Simulation summary

1. MgCd$_2$O$_3$(1 0 0) surface [Cmc2$_1$], outermost layer Cd, subsurface O: r²SCAN shift of the outer Cd atoms toward the vacuum, relative to the slab midplane -0.18 Å
2. keutschite (AgCu$_2$AsS$_4$), (0 0 1)-oriented surface, outermost layer half a plane of Cu, subsurface 2 S: r²SCAN shift of the outer Cu atoms toward the vacuum, relative to the slab midplane -1.05 Å
3. C12H8Ca2O6 [P21/c], (011) surface, ending in O (out of HO) over H, H (out of HO) and O: r²SCAN+rVV10 shift of the outer O atoms toward the vacuum, relative to the slab midplane -0.80 Å
4. alpha-NaAsF$_6$(0001) surface, outermost layer half a plane of Na, subsurface 3 F: r²SCAN shift of the outer Na atoms toward the vacuum, relative to the slab midplane -1.70 Å
5. La$_5$Co$_2$(1 0 0) surface [C2/c], outermost layer La, subsurface Co: r²SCAN shift of the outer La atoms toward the vacuum, relative to the slab midplane -0.18 Å
6. Tb$_3$InN(1 1 0) surface [Pm-3m], outermost layer half a plane of Tb, subsurface TbInN: r²SCAN shift of the outer Tb atoms toward the vacuum, relative to the slab midplane -0.28 Å
7. rock-salt SrTe(2 1 0) surface, outermost layer half a plane of SrTe, subsurface SrTe: r²SCAN+rVV10 shift of the outer Sr atoms toward the vacuum, relative to the slab midplane -0.15 Å, shift of the outer Te atoms toward the vacuum, relative to the slab midplane 0.08 Å
8. LuNbO$_4$(1 1 -1) surface [P2/c], outermost layer O, subsurface 2 O: r²SCAN shift of the outer O atoms toward the vacuum, relative to the slab midplane 0.14 Å
9. SrVHTeO6 [P21/c], (10-1) surface, ending in O over O (out of VO), Sr (out of SrO), O (out of SrO), Te, V (out of VO), HO and O: r²SCAN shift of the outer O atoms toward the vacuum, relative to the slab midplane 0.03 Å
10. C6H12N2O6P2Zn2 [P21/c], (001) surface, ending in Zn over O: r²SCAN+rVV10 shift of the outer Zn atoms toward the vacuum, relative to the slab midplane -0.90 Å
11. LaCoB$_3$O$_7$(2 2 1) surface [Cmme], outermost layer 2 O, subsurface B: r²SCAN+U shift of the outer O atoms toward the vacuum, relative to the slab midplane -0.07 Å
12. α-AgGaO$_2$(01-15) surface [R-3m], outermost layer half a plane of Ag, subsurface O: r²SCAN shift of the outer Ag atoms toward the vacuum, relative to the slab midplane -0.33 Å
13. Co$_2$GaAl(1 1 1) surface [P4/mmm], outermost layer Co$_2$GaAl, subsurface Co$_2$GaAl: r²SCAN shift of the outer Co atoms toward the vacuum, relative to the slab midplane -0.04 Å, shift of the outer Ga atoms toward the vacuum, relative to the slab midplane 0.15 Å, shift of the outer Al atoms toward the vacuum, relative to the slab midplane 0.05 Å
14. low-temperature Co$_3$Sn$_2$(1 0 0) surface, outermost layer Sn, subsurface Co: r²SCAN shift of the outer Sn atoms toward the vacuum, relative to the slab midplane 0.06 Å
15. BaPt2InSn [P21/m], (100) surface, ending in Sn over Pt: r²SCAN shift of the outer Sn atoms toward the vacuum, relative to the slab midplane 0.08 Å
16. double perovskite Ba$_2$MgWO$_6$(1 0 0) surface, outermost layer half a plane of Ba, subsurface O: r²SCAN shift of the outer Ba atoms toward the vacuum, relative to the slab midplane -0.22 Å
17. rhombohedral GeTe(11-20) surface, outermost layer GeTe, subsurface GeTe: r²SCAN+rVV10 shift of the outer Te atoms toward the vacuum, relative to the slab midplane 0.02 Å, shift of the outer Ge atoms toward the vacuum, relative to the slab midplane -0.22 Å
18. L12 TiAl$_3$(1 1 0) surface [Pm-3m], outermost layer half a plane of TiAl, subsurface 2 Al: r²SCAN shift of the outer Ti atoms toward the vacuum, relative to the slab midplane -0.22 Å, shift of the outer Al atoms toward the vacuum, relative to the slab midplane 0.03 Å
19. V$_5$Ge$_3$(1 0 0) surface [I4/mcm], outermost layer V, subsurface Ge: r²SCAN shift of the outer V atoms toward the vacuum, relative to the slab midplane -0.30 Å
20. Ba$_3$Cr$_2$MoO$_9$(10-12) surface [P6$_3$/mmc], outermost layer Ba (out of BaO$_2$), subsurface half a plane of Ba, 2 O (out of BaO$_2$) and Cr: r²SCAN+U shift of the outer Ba atoms toward the vacuum, relative to the slab midplane -0.26 Å
21. VMnAs [P4/nmm], (001) surface, ending in Mn over As: r²SCAN shift of the outer Mn atoms toward the vacuum, relative to the slab midplane -0.17 Å
22. isoferroplatinum (FePt$_3$), (1 1 1)-oriented surface, outermost layer FePt$_3$, subsurface FePt$_3$: r²SCAN shift of the outer Pt atoms toward the vacuum, relative to the slab midplane -0.01 Å, shift of the outer Fe atoms toward the vacuum, relative to the slab midplane -0.09 Å
23. YbHgSn(11-20) surface [P6$_3$mc], outermost layer YbHgSn, subsurface YbHgSn: r²SCAN shift of the outer Hg atoms toward the vacuum, relative to the slab midplane 0.14 Å, shift of the outer Sn atoms toward the vacuum, relative to the slab midplane 0.26 Å, shift of the outer Yb atoms toward the vacuum, relative to the slab midplane -0.14 Å
24. SmOs2 [P63/mmc], (10-10) surface, ending in Sm2Os over 2 Os: r²SCAN shift of the outer Sm atoms toward the vacuum, relative to the slab midplane 0.21 Å, shift of the outer Os atoms toward the vacuum, relative to the slab midplane -0.15 Å
25. double perovskite La$_2$MgGeO$_6$(10-14) surface, outermost layer O, subsurface O and La$_2$MgGeO$_2$: r²SCAN shift of the outer O atoms toward the vacuum, relative to the slab midplane -0.24 Å
26. TmVO4 [I41/amd], (101) surface, ending in Tm over 2 O: r²SCAN shift of the outer Tm atoms toward the vacuum, relative to the slab midplane -0.37 Å
27. GaAlO$_3$(01-12) surface [R32], outermost layer 2 O, subsurface GaAl: r²SCAN shift of the outer O atoms toward the vacuum, relative to the slab midplane -0.05 Å
28. PuPt [Cmcm], (110) surface, ending in Pu over Pt: r²SCAN shift of the outer Pu atoms toward the vacuum, relative to the slab midplane -0.14 Å
29. GdYO$_3$(0 1 2) surface [Pnma], outermost layer YO, subsurface O: r²SCAN shift of the outer Y atoms toward the vacuum, relative to the slab midplane -0.32 Å, shift of the outer O atoms toward the vacuum, relative to the slab midplane -0.04 Å
30. C4H8Cl2NpO3 [C2/c], (11-1) surface, ending in Cl (out of HCl) over H, H (out of HCl) and H: r²SCAN+rVV10 shift of the outer Cl atoms toward the vacuum, relative to the slab midplane -0.63 Å
31. FeB-type YPt(0 0 1) surface, outermost layer YPt, subsurface YPt: r²SCAN shift of the outer Pt atoms toward the vacuum, relative to the slab midplane -0.18 Å, shift of the outer Y atoms toward the vacuum, relative to the slab midplane -0.13 Å
32. YbPo [Fm-3m], (110) surface, ending in half a plane of YbPo over YbPo: r²SCAN+rVV10 shift of the outer Yb atoms toward the vacuum, relative to the slab midplane -0.31 Å, shift of the outer Po atoms toward the vacuum, relative to the slab midplane 0.12 Å